Simulation summary

[hybrid DFT (HSE06)] Cu1 F6 Ni1 Sr1(100) surface in C2, no. 5, t_film = 10.8 Å: surface energy per unit area = 0.46 J/m^2
[PET-OMat-S (machine-learned potential)] Mg1 Se2 Zn1(110) surface in I-42d, no. 122, t_film = 8.2 Å: surface energy per unit area = 0.36 J/m^2
[PET-MAD-S 1.6 (machine-learned potential)] Ca2Pt2Sn in Immm, (100) surface, 6.7 Å film: surface energy per unit area = 1.01 J/m^2
[DFT (r2SCAN)] Ta5W4Ru in P4/mmm, (110) surface, 4.5 Å film: surface energy per unit area = 3.06 J/m^2
[DFT (r2SCAN)] As5 Hf1 La4(100) surface in I4, no. 79, t_film = 9.4 Å: surface energy per unit area = 0.93 J/m^2
[PET-OMat-S (machine-learned potential)] Ge2 Ni1 Pt1(010) surface in P2_1/m, no. 11, t_film = 3.6 Å: surface energy per unit area = 0.82 J/m^2
[hybrid DFT (HSE06)] CuPtSb in Cmce, (010) surface, 12.0 Å film (remark: doubtful: it includes the strain energy of another functional's geometry): surface energy per unit area = 0.98 J/m^2
[TM] Ba1 P1 Pd1(100) surface in I4_1md, no. 109, t_film = 8.7 Å (remark: doubtful: it includes the strain energy of another functional's geometry): surface energy per unit area = 0.94 J/m^2
[MACE-MPA-0 (machine-learned potential)] SrMgZn2 in R-3m, (11-20) surface, 9.2 Å film: surface energy per unit area = 0.61 J/m^2
[DFT (r2SCAN)] Ga2 La1 Zr2(100) surface in I4/mmm, no. 139, t_film = 8.5 Å: surface energy per unit area = 1.51 J/m^2
[DFT (PBEsol)] Bi1 In5 Mg2(100) surface in Pbam, no. 55, t_film = 13.6 Å (remark: doubtful: the cells may differ in a second way, such as a distortion that only some of them made, so their differences needn't come from the stated change): surface energy per unit area = 0.53 J/m^2
[mBEEF] AgP3O8 in C2/m, (110) surface, 8.2 Å film (remark: doubtful: it includes the strain energy of another functional's geometry): surface energy per unit area = 0.01 J/m^2